First-principles data

1. Y4C4IBr3, atomically thin sheet: DFT-PBE (remark: doubtful: it includes the strain energy of another functional's geometry) E_f -1.13 eV atom⁻¹